the orthorhombic AlSi₂Zr₂(100) surface in Immm (5.8 Å thick film) was studied in DFT (PBEsol), where its D(E) averaged from about 0.2 eV below to about 0.2 eV above EF equals 0.812 states/eV per atom.
Within PET-OMAD-S (machine-learned potential), a neutral tungsten-site vacancy in tetragonal Si₂Ta₂W in P4/mbm (30-atom host supercell, chemical potentials taken from the elemental phases) is found to have an E_form of 1.89 eV.
Antimony on the tin site in hexagonal IrSn₂Zr₆ in P6̄2m (on 1 of 6 sublattice sites) was studied in r2SCAN meta-GGA, where its unit-cell edge length a equals 7.989 Å, its c-axis lattice parameter equals 3.581 Å, its average distance from the dopant site to its 9 nearest neighbors equals 3.013 Å and its lattice volume change on a per-atom basis equals -0.096 %.
the orthorhombic AlGa₂Sb₃(100) surface in Cmc2₁ (6.5 Å thick film) was studied in DFT (PBEsol), where its E_vac − E_VBM equals 4.97 eV.
Within MS-PBEl, NbMoS4 in Pmmn is found to have a D(E) averaged from about 0.4 eV below to about 0.4 eV above EF of 0.485 states/eV per atom.
Within DFT (PBEsol), tetragonal Bi₃IO₄ in P4/mmm is found to have an average volume per atom of 18.8 Å^3/atom.
Within HSE06 hybrid DFT, germanium on the aluminum site in orthorhombic Al₂SrTe₄ in Cccm (on 1 of 8 sublattice sites) is found to have a computed max. energy gap near EF of 0.888 eV and a computed energy gap between occupied and unoccupied states of 0.000 eV.
Within r2SCAN meta-GGA, a film with its surfaces parallel to the (111) planes of Al₂CY₆ (approximately 11 Å thick, indexed in the ordered unit cell, with Ga on the outermost Al sites) is found to have a D(E) averaged from about 0.2 eV below to about 0.2 eV above EF of 0.630 states/eV per atom.
Within DFT-LDA, the fluorite-type PtSn₂(311) surface (9.7 Å thick film) is found to have a D(E) averaged from about 0.2 eV below to about 0.2 eV above EF of 0.426 states/eV per atom.
A sheet of GeAsSe was studied in HISS, where its computed max. energy gap near EF equals 1.853 eV and its computed energy gap between occupied and unoccupied states equals 1.853 eV.
trigonal N₄Nb₃V in P3m1 was studied in r2SCAN meta-GGA, where its D(E) averaged from about 0.4 eV below to about 0.4 eV above EF equals 0.448 states/eV per atom.
rhombohedral Ba₆N₆OOs₂ in R3̄ was studied in HISS (remark: doubtful: the cell isn't fully relaxed), where its magnetization M equals 0.13 μ_B/atom.
A neutral Ba vacancy in Ba2ScPd4Sb3 in P-4m2 (30-atom cell) was studied in r2SCAN+SOC, where its D(E) averaged from about 0.4 eV below to about 0.4 eV above EF equals 0.552 states/eV per atom.
Platinum on the nickel site (next to 4 Ni and 8 Zn) in tetragonal FeNi₄Zn₃ in P4/mmm (with 25% platinum) was studied in HSE06 hybrid DFT, where its D(E) averaged from about 0.4 eV below to about 0.4 eV above EF equals 0.235 states/eV per atom, its spin polarization P close to the Fermi level equals -9.34 %, its cell spin magnetic moment equals 4.4 μ_B and its maximum local spin moment equals 3.458 μ_B.
MnPd2Al4 in C2/m was studied in PBEsol+DMFT, where its computed bandgap energy equals 0.00 eV.
Zinc on the indium site (site 1 of 3) in monoclinic Ag₃GaIn₂Se₆ in C2 (on 1 of 4 sublattice sites) was studied in PET-OMat-S (machine-learned potential), where its energy of substitution equals 0.34 eV.
Sn substituting for P (site 1 of 3) in In7P6As in P1 (1 in 18) was studied in MS0, where its computed max. energy gap near EF equals 0.566 eV and its computed energy gap between occupied and unoccupied states equals 0.000 eV.
Yttrium on the lanthanum site in monoclinic BLaPtRh₂ in P2/m (on 1 of 6 sublattice sites) was studied in HSE06 hybrid DFT (remark: doubtful: it includes the strain energy of another functional's geometry), where its energy of substitution equals -0.55 eV.
Within PBE0, boron on the zinc site (site 2 of 3) in 6H-SZn (on 1 of 18 sublattice sites) (remark: doubtful: the k-mesh, or the interpolation on it, may be too coarse) is found to have a computed max. energy gap near EF of 2.595 eV and a computed energy gap between occupied and unoccupied states of 0.000 eV. In the lab, undoped SZn (6H, P63mc) shows a band gap of 3.84 eV.
A neutral H interstitial in Cu6InSi in Pmm2 (32-atom cell) was studied in optPBE-vdW, where its D(E) averaged from about 0.4 eV below to about 0.4 eV above EF equals 0.265 states/eV per atom.
tetragonal CCa₄Fe₄N₃P₄ in I4mm was studied in r2SCAN+rVV10, where its D(E) averaged from about 0.4 eV below to about 0.4 eV above EF equals 0.398 states/eV per atom and its enthalpy of mixing ΔH_mix from the P4/nmm end members CaFePN and CaFePC equals 8.568 meV atom⁻¹.
Within r2SCAN meta-GGA, silver on the cadmium site (site 3 of 4) in trigonal Cd₄Se₇TeZn₄ in P3m1 (on 1 of 12 sublattice sites) is found to have a computed max. energy gap near EF of 0.346 eV and a computed energy gap between occupied and unoccupied states of 0.000 eV.
Within r2SCAN+rVV10, the tetragonal IrNiO₆Sr₂(100) surface in I4/m (8.2 Å thick film) (remark: doubtful: it includes the strain energy of another functional's geometry) is found to have a specific surface energy of 1.68 J m⁻².
A neutral In vacancy (next to 6 Pt) in La2Pt3NiIn2 in P3m1 (32-atom cell) was studied in r2SCAN meta-GGA, where its mean outward NN displacement Δr around the defect equals -0.069 Å and its displacement d_max of the most displaced host atom equals 0.596 Å.